First-principles data

iPrCpH adsorbed on α-cristobalite SiO2(101) with 4.9 single silanols per nm², molecularly adsorbed at 0.61 per nm² by r2SCAN+rVV10 → shortest adsorbate-surface C(ads)···H(surf) contact (non-bonded) 2.09 angstrom
3-hexyne adsorbed on 4H-SiC(0001), with one OH on each top Si atom, molecularly adsorbed at 1.02 per nm² by r2SCAN+rVV10 (remark: an idealized termination) → shortest adsorbate-surface C(ads)···H(surf) contact (non-bonded) 2.46 angstrom